hexagonal TaVN$_2$ [P-6m2], (11-20) surface plane, 7.1-Å-thick slab by PBEsol -> mean nearest-neighbour (NN) spacing 2.022 Å, distance between the top and bottom atomic planes of the slab 5.653 Å, smallest interatomic separation 1.906 Å
trigonal AlBCO [P3m1], atomically thin sheet, 2-layer stack by rev-vdW-DF2 -> mean nearest-neighbour (NN) spacing 1.712 Å, thickness d from the bottommost to the topmost atom 8.438 Å, average interlayer distance d 5.635 Å
La2SO6 [C2/c], (001) surface, 7.9 Å film by PBEsol -> mean nearest-neighbour (NN) spacing 1.830 Å, distance between the top and bottom atomic planes of the slab 6.470 Å, smallest interatomic separation 1.475 Å
trigonal AuCoAs$_2$ [P-3m1], (10-10) surface plane, 13.3-Å-thick slab by PBE -> mean nearest-neighbour (NN) spacing 2.439 Å, distance between the top and bottom atomic planes of the slab 11.81 Å, smallest interatomic separation 2.312 Å